Simulation summary

compound  space group  case  method  result  lab value
HfNbTe4  P-6m2  -  rev-vdW-DF2  density 7.581 g cm⁻³; nearest-neighbor distance averaged over all atoms 2.852 Å; unit cell dimension a 3.777 Å; unit-cell parameter c 13.86 Å; average nearest-neighbor distance at the 6-coordinate Hf site 2.877 Å  -
Pd4CaSrAs4  C2/m  -  DFT (PBEsol)  density 7.460 g cm⁻³; nearest-neighbor distance averaged over all atoms 2.656 Å; unit cell dimension a 11.04 Å; unit-cell parameter b 4.325 Å; unit-cell parameter c 8.645 Å; cell angle beta (conventional cell) 113.0 degrees  -
Co2CTe  Pmn21  -  DFT (PBE)  density 7.919 g cm⁻³; nearest-neighbor distance averaged over all atoms 2.067 Å; unit cell dimension a 2.927 Å; unit-cell parameter b 6.860 Å; unit-cell parameter c 5.379 Å; average nearest-neighbor distance at the 4-coordinate Te site 2.605 Å  -
Li4MnF7  F-43m  -  DFT (PBE)  density 2.434 g cm⁻³; nearest-neighbor distance averaged over all atoms 1.857 Å; unit cell dimension a 8.380 Å; average nearest-neighbor distance at the 6-coordinate Mn site 1.976 Å  -
Zr5SnN8  R-3m  -  DFT (PBE)  density 5.916 g cm⁻³; nearest-neighbor distance averaged over all atoms 2.134 Å; unit cell dimension a 6.527 Å; unit-cell parameter c 15.68 Å; d_avg (Zr site to first-shell neighbours) 2.186 Å  -
HfO2  P42/nmc  at 9 GPa  DFT (r2SCAN)  density 11.10 g cm⁻³; nearest-neighbor distance averaged over all atoms 2.048 Å; minimum distance from Hf to any other atom 2.048 Å  HfO2 (phase not stated) at ambient pressure: density 10.2 g/cm³
CrTaO4  Cmcm  -  DFT (PBE)  density 6.318 g cm⁻³; nearest-neighbor distance averaged over all atoms 1.880 Å; unit cell dimension a 5.755 Å; unit-cell parameter b 8.817 Å; unit-cell parameter c 6.153 Å; average nearest-neighbor distance at the 4-coordinate Ta site 1.877 Å  -
beta-ZnNi  Pm-3m  -  DFT (PBEsol)  density 8.954 g cm⁻³; nearest-neighbor distance averaged over all atoms 2.463 Å; unit cell dimension a 2.844 Å; minimum distance from Ni to any other atom 2.463 Å  a = 2.908 Å (β, B2)